When the gas-phase reaction SnCl3(OtBu) → SnCl2(OtBu) + Cl is calculated with CCSD(T)//PBE0-D3(BJ), the bond-breaking enthalpy at 298 K is 351.9 kJ mol⁻¹.

We ran CCSD(T)//PBE0-D3(BJ) on the gas-phase reaction ZrF4(PH3) → ZrF4 + PH3 (remark: not checked against measurements) and found that its bond-breaking enthalpy at 298 K is 37.9 kJ mol⁻¹.

We ran CCSD(T)//PBE0-D3(BJ) on the gas-phase reaction Se(SMe)2 → Se(SMe) + SMe (remark: not checked against measurements) and found that its bond-breaking enthalpy at 298 K is 204.5 kJ mol⁻¹.

When the gas-phase reaction AlCl3(CO) → AlCl3 + CO is calculated with r²SCAN-D4//PBE0-D3(BJ) (remark: this method missed its lab check), the bond-breaking enthalpy at 298 K is 56.9 kJ mol⁻¹.

When the gas-phase reaction WI6 → WI5 + I is calculated with PBE0-D3(BJ), the bond-breaking enthalpy at 298 K is 62.4 kJ mol⁻¹ and the ΔrS(298 K, 1 bar) is 157 J/(mol K).

When the gas-phase reaction Zr(vinyl)Cl3 → ZrCl3 + vinyl is calculated with ωB97M(2)//PBE0-D3(BJ) (remark: not checked against measurements), the bond-breaking enthalpy at 298 K is 332.3 kJ mol⁻¹.

When the gas-phase reaction FeCl → Fe + Cl is calculated with CCSD(T)//PBE0-D3(BJ) (remark: a ground state's spin is unsure; a large T1 diagnostic), the bond-breaking enthalpy at 298 K is 290.2 kJ mol⁻¹.

We ran CCSD(T)//PBE0-D3(BJ) on the gas-phase reaction Ir(EtCp)(chd) → Ir(chd) + EtCp (chd: 1,3-cyclohexadiene) (remark: not checked against measurements) and found that its bond-breaking enthalpy at 298 K is 528.1 kJ mol⁻¹.